Simulation summary

When Ba(OH)2·H2O (space group #8) is calculated with r2SCAN+rVV10, the volume is 11.0 Å³/atom.

When orthorhombic Al2W3O12 is calculated with HSE06, the computed band gap is 6.20 eV.